Calculations on a Zn atom (bonded to 4 O; 2.98 Å from the defect) at interstitial H (charge -1; as a hydroxyl; nearest metals Ga at 2.5 Å, Zn at 2.5 Å, In at 2.7 Å, Zn at 3.0 Å and In at 3.1 Å) in reduced-density amorphous InGaZnO4 (ρ = 5.24 g cm⁻³) with HSE06 on r2SCAN geometries (remark: such values missed their lab check; a learned potential made the glass; it may ionize in a larger cell; metals trap two of the electrons, and in HSE06 such forms are almost never as stable as charge +1; includes a lasting rearrangement of the glass) yield a ⁶⁷Zn quadrupole coupling C_Q (eQV_zz/h) of -21.5 MHz.